First-principles data

According to SevenNet-l3i5 (machine-learned potential), TaVMo2S6Se2 (Pm) (remark: doubtful: it includes the strain energy of another functional's geometry) has a mixing energy relative to TaMoS3Se and VMoS3Se in the R3m structure of 1.808 meV per atom.